{"compound": "methylated amorphous SiO2 (a model of SiOCH), with 2.8 Si-CH3 and 1.4 OH per nm²", "system": "reaction aniline → NHPh* + H* (by N-H scission, opening one of the surface's Si-O bonds), 1.45 nm² cell, gas at 10 Pa", "method": "transition-state theory on r2SCAN+rVV10", "remark": "this method missed its lab check on sticking probabilities; one patch of a glass that a learned potential made; the slab may have a lower form", "Arrhenius activation energy referenced to the adsorbed state at 250 °C [eV]": 1.41, "log10(A / s⁻¹) for the reaction from the adsorbed state at 250 °C": 12.2, "log10[k(250 °C)/s⁻¹] for the adsorbed precursor state reacting": -1.5, "log10 kr (reverse reaction, kr in s⁻¹) at 250 °C": 2.3, "log10 of the one-way (forward) rate per site in s⁻¹ at 250 °C, with no reverse reaction": -6.8}